Simulation summary

Calculations on CaBeZnAs2 (No. 156) with HSE06 hybrid DFT yield a computed smallest valence-to-conduction band separation at the same k-point of 1.95 eV.
With HSE06 hybrid DFT, we obtain for Bi2MgTe4 (No. 166) a computed smallest valence-to-conduction band separation at the same k-point of 1.18 eV.